Q: What does PBEsol give for cobalt impurity at the CSL Σ3 (112)[11̄0] symmetric tilt boundary in face-centred cubic copper (solute coverage of one atom per 0.63 nm²) (remark: the same calculation in r2SCAN missed its lab check)?
A: The lowest segregation energy, referenced to a substitutional site in bulk Cu (negative values favour segregation) is 0.05 eV.